Calculated properties

Q: What does PBEsol+D3(BJ) give for CH4N2Se (P21212) (at 1 gigapascals)?
A: The calculated band gap is 2.48 eV.

Q: What does rVV10 give for 1T-palladium diselenide (P-3m1) (starting from the octahedral 1T polytype)?
A: The density of states within about 0.2 eV of the Fermi level is 0.439 states/eV per atom, the mean Fermi velocity is 5.291 10⁵ m/s and the energy relative to the Pnnm structure is -28.44 meV/atom.

Task: estimate the DFT-PBEsol result for Cu2AgI4 (P-42m).
Answer: volume 31.1 Å³/atom

Task: estimate the PBEsol+U result for CsMnBr3 (P63/mmc) (-2% biaxial strain in the (0001) plane) (remark: not the ground state).
Answer: electron effective mass 1.32 m_e